Computed values

Formula & Space group & System & Theory & Rh–C distance to the 3 nearest C neighbors [Å] & Harmonic rhodium–carbon stretch constant for the 3 closest carbon atoms [eV/Å²] & 4th shortest Rh–C interatomic distance [Å] & k_stretch(Rh–C) for the 4th nearest C [eV/Å²] \\
\hline
4H-SiC & P63mc & Rh on Si's site, 4H polytype, hexagonal (h) Si site, charge +1 & DFT-r2SCAN & 1.98 & 10.0 & 2.00 & 9.8 \\